Calculated properties

harmonic transition-state theory on optB88-vdW//rev-vdW-DF2 gives the reaction MoO(NH3)* → MoO(NH2)* + H* on Mo/N-terminated β-Mo2N(001) (remark: the same calculation in rev-vdW-DF2 missed its lab check on barriers) a log10 of the forward rate constant in s⁻¹ at 200 °C of 8.6, a log10 of the forward rate constant in s⁻¹ at 300 °C of 9.2, a log10 of the forward rate constant in s⁻¹ at 400 °C of 9.7 and a log10 of the site-normalized backward rate constant in s⁻¹ at unit coverages, 300 °C of -1.6. transition-state theory on r2SCAN+rVV10 predicts that the reaction C-H* + RuO4 → C-(RuO4·H)* at a full inhibitor layer of butyl(dimethylamino)dimethylsilane (bound by SiMe2(nBu)(NMe2) + H* → SiC6H15* + C2H7N; 0.7 per nm²) on SiOCH, modeled as methylated amorphous SiO₂ with 2.8 Si-CH₃ and 1.4 OH per nm² (10 Pa gas pressure, 1.45 nm² cell) (remark: not checked against measurements; one patch of a glass that a learned potential made; the product can fall back, so it assumes a further step that takes 1 s; the slab may have a lower form; with estimated vibrations) has a log10 of the net turnover frequency in s⁻¹ at 150 °C, neglecting competing reactions of -9.5, a log10 of the net turnover frequency in s⁻¹ at 250 °C, neglecting competing reactions of -7.6 and a log10 of the net turnover frequency in s⁻¹ at 350 °C, neglecting competing reactions of -7.3. scalar-relativistic LDA predicts that the Cr + Zr system (two neutral atoms in free space) (lowest potential curve found, separated-atom asymptote set to zero) (remark: not checked against measurements) has a two-body interaction energy at 1.2 Å separation of 30.82 eV, a two-body interaction energy at 1.3 Å separation of 15.77 eV, a two-body interaction energy at 1.4 Å separation of 6.740 eV, a two-body interaction energy at 1.5 Å separation of 1.612 eV, a two-body interaction energy at 1.6 Å separation of -1.394 eV and a two-body interaction energy at 1.8 Å separation of -3.582 eV. PBE0-D3(BJ)//ωB97X-D3(BJ) predicts that Cl⁻ formation from gaseous TaCl₃Br₂ by electron-induced ion-pair dissociation, leaving TaCl₂Br₂⁺ (remark: not checked against measurements) has a thermodynamic energy threshold E_thr at 0 K of 7.07 eV. optB88-vdW//rev-vdW-DF2 gives the reaction Sc(Me-amd)3* → Sc(CH3NC(CH3)NCH2)(Me-amd)2* + H* on Al/Sc-terminated Al3Sc(111) (Me-amd: N,N'-dimethylacetamidinate) (remark: this method puts whole depositions too far uphill) a reaction energy E_rxn, non-interacting separate adsorbates of -0.10 eV. HSE06 on r2SCAN geometries gives a Ga atom (neighbours O at 1.84, 1.84, 1.87 and 1.88 Å; nearest metal Ga at 3.02 Å; 2.66 Å from the defect) at interstitial H (charge 0; as H on metal; nearest metals Zn at 1.8 Å, Zn at 2.3 Å, Zn at 2.4 Å, Ga at 2.7 Å and Ga at 2.8 Å) in a-GaZnO (Ga:Zn = 1:2) (remark: a learned potential made the glass; the structure isn't a minimum in HSE06; this method's Ga and In couplings were 30 to 70% too small in two measured radicals; the isotropic part lacks core polarization; this form is never the stable one in HSE06) a Fermi contact term of the ⁶⁹Ga nucleus of -39.0 MHz, a gallium-69 principal hyperfine value of least magnitude of -37.9 MHz, a ⁶⁹Ga hyperfine principal value (intermediate in magnitude) of -38.6 MHz and a ⁶⁹Ga hyperfine principal value (largest in magnitude) of -40.5 MHz. ωB97M-V//r2SCAN+rVV10 predicts that H₂O₂ adsorbate on monoclinic HfO₂(001) bearing 7.6 bridging F per nm² from fluorination (molecularly adsorbed at 0.95 per nm²) (remark: not checked against measurements; one of several forms of this termination; the surface is metastable, as it has a lower form) has a binding energy to the surface (negative if bound) of -1.49 eV. RPBE//r2SCAN+rVV10 gives the etch step (*N)3Si(NH2) + HF(g) + HF(g) → (*N)2SiF(NH2) + *NH + HF(g) (HF breaking the Si-N back bond, with a second HF as the proton's relay) on β-Si₃N₄(101̄0) surface with 4.5 NH₂ groups and 4.5 NH groups per nm² (in-plane cell area of 1.32 nm²) (remark: r2SCAN+rVV10 missed its lab check on barriers; a higher saddle may lie on the way; a lower adsorbed state, with the proton already passed, may exist; a lower path may exist; a proton is already shared or passed in the adsorbed state; the saddle covers only a later part of the step) an activation energy E_a with respect to the adsorbed reactant state of 1.98 eV. transition-state theory on ωB97M(2)//ωB97M-V gives the gas-phase reaction Zr(NHMe)4 → ZrH(NHMe)3 + HN=CH2 (remark: not checked against measurements; the saddle lies below the separated products) a log10 of the high-pressure-limit rate constant in s⁻¹ at 200 °C of -6.7, a log10 of the high-pressure-limit rate constant in s⁻¹ at 300 °C of -3.3 and a log10 of the high-pressure-limit rate constant in s⁻¹ at 400 °C of -0.9. r2SCAN+rVV10 predicts that the reaction Hf(NMe2)4 → Hf(NMe2)3* + NMe2* (Hf(NMe2)4 = tetrakis(dimethylamido)hafnium) at a full inhibitor layer of hexamethyldisilazane (bound by SiMe3(NHSiMe3) → Si2C6H18N* + ½ H2; 1.9 per nm²) on Ru (0001), bare (supercell area of 1.57 nm²) (remark: not checked against measurements; an unconfirmed saddle; the inhibitors move aside, over an unknown barrier) has an energy of the transition state with respect to the separated reactants of 0.59 eV, a reaction barrier from the adsorbed state of 1.29 eV and a ΔE_TS, inhibited minus uninhibited surface, each at its best site of 3.78 eV. r2SCAN on HSE06 geometries gives the Zn_Ga-Zn_Ga associate in IGZO (space group P2/m) (Ga and Zn ordered in rows, charge -1, spin 1/2, about Cs symmetry, nucleus: Zn with 4 O at 1.96 to 2.00 Å, 2.0 Å from the atom with the most spin) a ⁶⁷Zn electric quadrupole coupling e²qQ/h of 10.1 MHz and a spin density integrated over the atom's Voronoi cell of 0.011 electrons. ωB97M-V//ωB97X-D3(BJ) gives anion fragmentation (Al(NCO)₃⁻ → Al(NCO)₂ + NCO⁻, gas phase) (remark: not checked against measurements) a 0 K dissociation energy of 3.22 eV. HSE06 on r2SCAN+rVV10 geometries gives a freestanding ZrO₂ membrane with (110) faces and 8 cation layers, derived from the polar oIII polymorph (Pca2_1) ([001] polar axis, added O coverage of 1 per 37 Å² on each face, bound as peroxide) (remark: not checked against measurements) a surface energy per unit area (mean of both faces, relative to the crystal and free O2 at 0 K) of 1.59 J/m^2, a relative energy ΔE taking the bulk m-phase (P21/c) and isolated O₂ at 0 K as zero of 524.5 meV per cation, a ΔE_bulk of the parent phase relative to the m-phase (P21/c) of 62.7 meV per cation, a surface peroxide formation energy E_f per extra O atom (bare slab reference, O₂ reservoir, negative if favorable) of 0.147 eV, an absolute vacuum-level difference between the two surfaces of 0.00 eV and a change in ionization potential relative to the bare film (from the bulk VBM, averaged over both surfaces) of 0.56 eV. HSE06 predicts that Sb on Zn's site in wurtzite ZnO (space group P63mc) (charge +2, spin 1/2, about C3v symmetry, nucleus: Sb with 4 O at 1.99 Å, part of the defect and with the most spin) (remark: this charge is never the stable one) has an atomic f spin population ρ_f (PAW sphere) of 0.035 electrons. HISS gives Sn_Ga+F near the a-SiO₂/a-InGaZnO₄ interface (model 2) (2.5 Å from interface 1 on the amorphous InGaZnO₄ side) (remark: one site in one model; includes a wider rearrangement of the stack; not checked against measurements) an energy required to remove the F atom to a free neutral atom at fixed defect charge +1 of -0.99 eV, a binding energy with respect to atomic F (positive = exothermic binding) at E_F = E_V + E_g/2 of amorphous InGaZnO₄ of 2.39 eV and an energy released on binding a free F atom, with the Fermi level at the conduction-band minimum of amorphous InGaZnO₄ of 4.16 eV. optB86b-vdW predicts that a 3-layer stack of BN in Ab Bc Ca stacking (sites lettered from the bottom, anions in capitals) (remark: not checked against measurements) has a unit-cell parameter frozen at the single-layer value of 2.510 angstrom, a per-interface interlayer cohesive energy of 24.95 meV/Å², a Δφ (electrostatic potential in vacuum, above minus below) of 284.7 mV and a 2D electric polarization along the upward surface normal of 2.521 pC/m. rev-vdW-DF2 predicts that one Au adatom on unsupported puckered single-layer GeS (remark: its spin or shape changed in this method; such values missed their lab check) has a (0/1-) CTL above the VBM of 1.05 eV, a (0/1-) CTL below the CBM of 0.60 eV and a (0/-1) charge transition level relative to the vacuum level of -4.10 eV. RPBE//rev-vdW-DF2 predicts that the AlH₃Cl adsorbate on the Al/Ni-terminated NiAl(110) facet (remark: the same calculation in rev-vdW-DF2 missed its lab check) has a formation energy w.r.t. Al(s) + HCl(g) + H₂(g) of -1.69 eV. PBEsol gives the band of the antisymmetric C-H stretch of CH3 bonded to N (the lower in wavenumber of 2 such; 5 modes per cell) at the reacting site after the step Si-H* + Hf(NEtMe)4 → Si-Hf(NEtMe)3* + HNEtMe on (2×1)-reconstructed Si(100) surface with each dimer atom capped by a single H (simulation cell of 1.2 nm²) (remark: the product may have lower forms) a harmonic freq. (intensity-weighted avg.) of 2922 cm⁻¹. RPBE//r2SCAN+rVV10 gives the reaction Ge2H6(g) → Ge2H5* + H* (dissociative adsorption) at the two atoms of one dimer (bare Ge and bare Ge) on clean Si(001) 2×1 (surface supercell of 2.36 nm²) (remark: r2SCAN+rVV10 missed its lab check on barriers; a barrierless path may exist) an energy barrier measured from the adsorbed state of 0.60 eV, an E_TS − E(separated reactants) of 0.67 eV, a reverse reaction barrier of 1.75 eV and an overall barrier height, largest energy difference between any state and a later, higher one of 0.67 eV. r2SCAN + T-matrix and Boltzmann transport predicts that interstitial F in 3C-SiC (space group F-43m) (charge +1, no free-carrier scattering, 1e20 defects/cm³) (remark: this method missed its lab check on dopants that give free carriers; the defect's scattering is probably a little low; may not be converged in the phonon mesh; rough, as an atom is too loosely held to be harmonic) has a lattice thermal conductivity at 300 K with a boundary scattering length of 20 nm of 33.0 W/mK, a lattice thermal conductivity at 300 K with a boundary scattering length of 100 nm of 81.2 W/mK and a lattice thermal conductivity at 300 K with a boundary scattering length of 1000 nm of 156 W/mK. ωB97M-V//ωB97X-D3(BJ) predicts that dissociative electron attachment to gas-phase IrOI yielding IrO⁻ + I (remark: not checked against measurements; a ground state's spin is unsure; spin-contaminated) has a thermodynamic energy threshold E_thr at 0 K of 0.74 eV. PBEsol predicts that the solute In on the (111) surface of Cu (space group Fm-3m) (unreconstructed, with the B step (close-packed, with a triangular microfacet), on the vicinal (332) surface with terraces 11.7 Å wide, one In per 7.6 Å of step, with In in place of a step-edge Cu atom) has a Δz above the unrelaxed step-edge atoms of 0.26 angstrom, an in-plane offset Δx from the unrelaxed step edge in the step-down direction of 0.15 angstrom and a nearest In–Cu separation of 2.60 angstrom. DD-r2SCAN predicts that the V_O-V_O associate in HZO (space group Pc) (ordered alloy, ground-state structure in each charge state) (remark: the pair may not be bound; its two charges lie on unlike sites or axes; not checked against measurements) has a (4+/2+) CTL above the VBM of 4.08 eV, a pressure coefficient of ε(+4/+2) − E_V of -5 meV/GPa and a pressure dependence of the (+4/+2) level depth below E_C, d(E_C − E_T)/dP of 19 meV/GPa. HSE06 + Boltzmann transport with a constant mean free path predicts that Au₂TiAl (space group Fm3̄m) (crystal structure from r2SCAN) (remark: the same calculation in r2SCAN missed its lab check; the lattice has imaginary phonons at 295 K in one or more functionals) has a Hall carrier density at 295 K from the absolute value of the average Hall coefficient of 1.57 ×10²² cm⁻³ and a Hall mobility at 295 K normalized to a 1 nm mean free path of 2.95 cm² V⁻¹ s⁻¹. ωB97M-V//ωB97X-D3(BJ) predicts that the gas-phase dissociative ionization e⁻ + AlMe2(NHtBu) → AlMe(NHtBu) + CH3⁺ + 2 e⁻ (remark: not checked against measurements) has a thermodynamic energy threshold E_thr at 0 K of 13.41 eV. ωB97M-V/SMD//B3LYP-D4 gives the aqueous In(OH)₂(H₂O)-OIn(OH)₂(H₂O) + H₃PO₄ reaction (In–O cleavage, In₂O₃ cluster model) (3 extra explicit H2O, [etchant] = 1 M, incoming ligand coordinates to the metal first) (remark: this method missed its lab check; includes the metal's uptake of water; the metal may hold too few waters; forms with a further bridge, which can be much lower, were left out) a Gibbs free energy of the reactant complex relative to the separated reactants at 25 °C of -79.6 kJ/mol, a G(TS1) − G(separated reactants) for In–O formation at 25 °C of -60.5 kJ/mol, a ΔG(INT1) at 25 °C relative to separated reactants (scissile bond intact, incoming non-water ligand coordinated to the metal) of -74.2 kJ/mol, a second-intermediate free energy referenced to the free reactants (bond not yet broken, entering group other than water bonded to the metal, 25 °C) of -96.2 kJ/mol, a G_rel of the 3rd TS (In-O bond-forming step, T = 25 °C, zero at separated reactants) of -84.7 kJ/mol and a free energy of intermediate 3 with respect to the isolated reactants at 25 °C (bond not yet cleaved, metal bearing a new group other than water) of -102.6 kJ/mol. r2SCAN gives the Σ9 (111)/(-1-15)[1-10] asymmetric tilt grain boundary in rock-salt MgO (remark: not checked against measurements) a GBE (grain boundary energy) of 2.408 J/m^2 and a grain boundary excess volume per unit area of 1.26 angstrom. PBE0-D3(BJ)//ωB97X-D3(BJ) predicts that electron-attachment-induced NH₂ loss from gas-phase B(NH₂)₃ giving B(NH₂)₂⁻ (remark: not checked against measurements) has a thermodynamic energy threshold E_thr at 0 K of 5.29 eV. harmonic transition-state theory on rev-vdW-DF2 gives the splitting of an adsorbed H₂ molecule into 2 H adatoms on Br-precovered Mo(110), Br coverage 6.2 nm⁻² (A = 1.12 nm²) (remark: this method missed its lab check on clean surfaces' barriers) a log10 of the forward rate constant in s⁻¹ at 200 °C of 12.9, a log10 of the forward rate constant in s⁻¹ at 300 °C of 12.9, a log10 of the forward rate constant in s⁻¹ at 400 °C of 12.9, a log10 of the site-normalized backward rate constant in s⁻¹ at unit coverages, 300 °C of 5.5 and a log10(reaction probability per collision from the gas) at 300 °C, site blocking by the layer ignored of 0.0. DD-RSH-CAM predicts that a B_Ga center in monoclinic gallium oxide (Wyckoff position 4i, 4-fold coordinated by O, average bond length 1.85 Å) (remark: the carriers may be the host's own; a charge may not be stable) has a most positive stable charge of 2 e. HISS gives interstitial W in wurtzite GaN (space group P63mc) (net spin 2 μB at charge +2 and 1 μB at charge +1, in a metastable form at charge +2) (remark: other motions may carry the capture; the carrier changes its orbital on the way; such barriers missed their lab check, and real ones can be far lower) a hole capture barrier from Marcus theory (initial charge state +1) of 0.52 eV.